With hybrid DFT (HSE06), we obtain for neutral antisite indium on the selenium sublattice (In_Se) in indium selenide (In3Se2) in Fdd2 (In-rich limit, 30-atom supercell) (remark: doubtful: it includes the strain energy of another functional's geometry) a defect formation enthalpy ΔH_f of 0.8 eV.

Calculations on a substitutional thorium impurity at the cerium site (Th_Ce) in cesium cerium copper sulfide (CsCeCuS3) in Cmcm (substituted fraction x = 1/6) with SevenNet-0+D3(BJ) (machine-learned potential) yield a substitution energy of -0.6 eV.

With DFT (r2SCAN), we obtain for a slab model of the (11-20) surface of scandium copper phosphide (ScCu4P2) (approximately 8 Å thick, indexed in the ordered unit cell, with Co on the outermost Cu sites) an electronic density of states near the Fermi level (within about 0.2 eV) of 0.378 states/eV per atom, a spin polarization P close to the Fermi level of -44.58 % and a largest single-site spin moment (m_max) of 1.795 μ_B.

With hybrid DFT (HSE06), we obtain for a (11-20) slab of SrMgCu2Ga2 intermetallic in P-3m1 (film thickness 8.5 Å) (remark: doubtful: it includes the strain energy of another functional's geometry) a surface formation energy of 0.9 J m⁻².